Simulation summary

r²SCAN gives LiHfPd (P4/nmm) an average volume per atom of 17.1 A^3/atom.

HSE06 predicts that ordered In0.5Ga0.25Al0.25As (No. 17) has a calculated energy gap of 1.16 eV.

r²SCAN gives a neutral oxygen-site vacancy (V_O) in Ag1 O2 Y1 (No. 166) (O-rich) a formation enthalpy of 4.66 eV.

r2SCAN+U predicts that 2H-YCuO2 (P63/mmc) has a shear modulus of elasticity of 36 GPa and an elastic modulus (E) of 99 GPa.